gaseous IrMeF3, name: trifluoro(methyl)iridium by B2GP-PLYP-D3(BJ)//ωB97X-D3(BJ) (remark: a ground state's spin is unsure) => relative electronic energy of the doublet state (quartet = 0) 0.01 eV
methylated amorphous SiO2 (a model of SiOCH), with 2.8 Si-CH3 and 1.4 OH per nm², reaction O-H* + Ta(NtBu)(NMe2)3 → O-Ta(NHtBu)(NMe2)3* (Ta(NtBu)(NMe2)3 = (tert-butylimido)tris(dimethylamido)tantalum) at a full inhibitor layer of (dimethylamino)trimethylsilane (bound by SiMe3(NMe2) + H* → SiC3H9* + C2H7N; 0.7 per nm²), 1.45 nm² cell, gas at 10 Pa by transition-state theory on optB88-vdW//r²SCAN+rVV10 (remark: not checked against measurements; one patch of a glass that a learned potential made; the product can fall back, so it assumes a further step that takes 1 s; the slab may have a lower form; with estimated vibrations) => base-10 logarithm of the per-site net rate in s⁻¹ at 150 °C, assuming no competing reactions 0.1, base-10 logarithm of the per-site net rate in s⁻¹ at 250 °C, assuming no competing reactions -3.0, base-10 logarithm of the per-site net rate in s⁻¹ at 350 °C, assuming no competing reactions -5.4
gas-phase oxidative addition Rh(C2H4)Cp + NH3 → RhH(C2H4)(NH2)Cp by transition-state theory with Eckart tunneling on ωB97M-V//ωB97X-D3(BJ) (remark: this method missed its lab check on rates; may be far slower at low pressure) => log10(k<sub>∞</sub>/cm³ molecule⁻¹ s⁻¹) at 100 °C -18.6, log10(k<sub>∞</sub>/cm³ molecule⁻¹ s⁻¹) at 200 °C -17.6, log10(k<sub>∞</sub>/cm³ molecule⁻¹ s⁻¹) at 300 °C -16.8, log10(k<sub>∞</sub>/cm³ molecule⁻¹ s⁻¹) at 400 °C -16.3
polar orthorhombic (Pca21) ZrO2 with Y on 6.25% of the cation sites and compensating vacancies on 1.56% of the O sites, (111) film at -1% biaxial strain, one quasi-random Zr30Y2O63 cell, uniform polarization reversal with oxygen crossing the cation planes, through Pbcm by r²SCAN+rVV10 => V<sub>TS</sub> per cation 33.30 Å^3, calculated E<sub>gap</sub> (at the transition state) 3.63 eV